Calculated properties

We ran r2SCAN meta-GGA on Ca3FeIrO6 (R-3c, no. 167) and found that its calculated least direct gap is 0.94 eV.

We ran r2SCAN meta-GGA on Rb4Au5 (Pmmm, no. 47) and found that its density is 7.54 g/cm³, its energy above competing phases is 24 meV/atom, its cohesive energy is 2.54 eV/atom and its states at Fermi level is 0.21 per eV per atom.

We ran r2SCAN meta-GGA on CaVO2 (Fd-3m) and found that its energy of formation is -2.71 eV/atom.

When Li2Tl2HfSe4 (P4_2/nnm, no. 134) is calculated with HSE06 hybrid DFT, the calculated least direct gap is 2.94 eV.

We ran GW (G0W0 from r2SCAN) on cubic perovskite lithium strontium hydride and found that its calculated band gap is 3.94 eV.

We ran r2SCAN+U on perovskite CeFeO3 and found that its energy of formation is -2.82 eV/atom.

When hexagonal epsilon-niobium(III) nitride is calculated with GGA-PBE, the net moment is 0.00 μB/atom.

When CuPd2Cl6 (P2_1/c, no. 14) is calculated with r2SCAN+rVV10, the volume is 21.8 Å³/atom.

When Li4SeS2 (P4mm, no. 99) is calculated with r2SCAN meta-GGA, the volume is 19.4 Å³/atom.

When RbCuF4 (I4/mcm, no. 140) (double counting: following, kelvin: 600) is calculated with PBEsol+DMFT at 600 K with no U on the anions, paramagnetic, the paramagnet's gap by DMFT is 0.0 eV, the mass enhancement by DMFT is 1.5, the electronic heat capacity coefficient γ by DMFT, per formula unit is 6.3 mJ/(mol K²), the paramagnet's largest lasting local moment along one axis by DMFT is 0.3 μB and the largest instantaneous local moment along one axis by DMFT is 0.99 μB.

We ran r2SCAN+rVV10 on barium zirconium selenide (P-1, no. 2) and found that its net moment is 0.00 μB/atom.

When CsVO2 (Pnma, no. 62) is calculated with r2SCAN+U, the largest atomic moment is 1.36 μB, the magnetisation is 0.00 T and the lead of parallel spins over the best other order is -28 meV per magnetic atom.

We ran GGA-PBE on Ti5B2C4 (R-3m) and found that its density is 4.78 g/cm³, its cohesive energy is 7.28 eV/atom and its states at Fermi level is 0.16 per eV per atom.

We ran r2SCAN+U on MnCl2 (Pnnm) and found that its largest atomic moment is 4.49 μB, its magnetisation is 0.00 T and its lead of parallel spins over the best other order is -28.6 meV per magnetic atom.

When V2OBr2 (I4/mmm, no. 139) is calculated with r2SCAN+U, the largest altermagnetic splitting is 1.40 eV, the mean altermagnetic splitting is 0.516 eV and the lead of the best altermagnetic order over the best other is 0.4 meV per magnetic atom.

When Li2MoO3 (P-1) is calculated with r2SCAN+U, the net moment is 0.00 μB/atom.

When Sc5Ga3 (Cmcm, no. 63) is calculated with r2SCAN meta-GGA, the net moment is 0.04 μB/atom.

When RbPbBr3 (Pnma) is calculated with r2SCAN meta-GGA, the energy of formation is -1.47 eV/atom.

When Ti2MoAl (Fm-3m, no. 225) is calculated with r2SCAN meta-GGA, the energy of formation is -0.35 eV/atom.

We ran HSE06 hybrid DFT on Mg5CdP2N2 (P4/mmm, no. 123) and found that its calculated band gap is 1.58 eV.

When mercury dibromide (Pnma, no. 62) is calculated with r2SCAN meta-GGA, the electronic permittivity by r2SCAN is 4.28.

When VWO4 (Cmmm, no. 65) is calculated with r2SCAN+U, the density is 7.57 g/cm³ and the energy above competing phases is -20 meV/atom.

We ran r2SCAN meta-GGA on KBa2Nb3O10 (Amm2) and found that its density is 5.42 g/cm³, its energy above competing phases is 22 meV/atom and its cohesive energy is 6.33 eV/atom.

When Y3Au3Ga8 (Immm) is calculated with r2SCAN meta-GGA, the energy of formation is -0.60 eV/atom.

We ran r2SCAN+U on NaAgFe2O4 (P-3m1, no. 164) and found that its net moment is 0.00 μB/atom.

We ran r2SCAN+rVV10 on Cs2GeI2Br2 (I4/mmm, no. 139) and found that its volume is 40.9 Å³/atom.

We ran r2SCAN meta-GGA on NaNi2P (P6_3/mmc, no. 194) and found that its bulk modulus is 63 GPa.

When GdYZr3N5 (R3m, no. 160) is calculated with r2SCAN meta-GGA (remark: the magnetic order is undecided), the net moment is 0.70 μB/atom.

We ran r2SCAN meta-GGA on SrB2O3F2 (P21/c) and found that its energy of formation is -3.19 eV/atom.

When diaspore (aluminium oxide hydroxide) is calculated with HSE06 hybrid DFT, the calculated least direct gap is 7.68 eV.

We ran HSE06 hybrid DFT on AuAlS2 (P3m1) and found that its calculated least direct gap is 2.42 eV and its density is 6.59 g/cm³.

We ran r2SCAN meta-GGA on Y3Ni2Zn2Si4 (C2/m, no. 12) and found that its shear modulus is 80 GPa and its Young's modulus is 194 GPa.